Sr₃CaSi₈ (strontium calcium silicide) in R32 by DFT-r2SCAN -> interband contribution to ε2 at 3 eV 23, interband contribution to ε2 at 5 eV 9.3
L12 Pd₃Sn by DFT-r2SCAN -> interband contribution to ε2 at 0.5 eV 38, interband contribution to ε2 at 0.75 eV 42, interband contribution to ε2 at 1 eV 45, interband contribution to ε2 at 1.25 eV 62, interband contribution to ε2 at 1.5 eV 55, interband contribution to ε2 at 2 eV 34
LaRu₃Si₇ (lanthanum ruthenium silicide) in R-3c by DFT-r2SCAN -> interband contribution to ε2 at 0.5 eV 54, interband contribution to ε2 at 0.75 eV 34, interband contribution to ε2 at 1 eV 24, interband contribution to ε2 at 1.25 eV 16, interband contribution to ε2 at 1.5 eV 8.4, interband contribution to ε2 at 2 eV 15
TaAl10 in Fd-3m by DFT-r2SCAN -> interband contribution to ε2 at 3 eV 21, interband contribution to ε2 at 5 eV 7.0
Y₃Ir₃Si (yttrium iridium silicide) in C2/m by DFT-r2SCAN -> interband contribution to ε2 at 3 eV 15, interband contribution to ε2 at 5 eV 7.3
intermetallic VRhIr in Cmcm by DFT-r2SCAN -> interband contribution to ε2 at 0.5 eV 98, interband contribution to ε2 at 0.75 eV 88, interband contribution to ε2 at 1 eV 67, interband contribution to ε2 at 1.25 eV 54, interband contribution to ε2 at 1.5 eV 56, interband contribution to ε2 at 2 eV 54
Ta₂AuC (tantalum gold carbide) in R-3m by DFT-r2SCAN -> interband contribution to ε2 at 0.5 eV 18, interband contribution to ε2 at 0.75 eV 22, interband contribution to ε2 at 1 eV 24, interband contribution to ε2 at 1.25 eV 22, interband contribution to ε2 at 1.5 eV 23, interband contribution to ε2 at 2 eV 20
intermetallic Rh₂TiIn in P4/mmm by DFT-r2SCAN -> interband contribution to ε2 at 3 eV 20, interband contribution to ε2 at 5 eV 10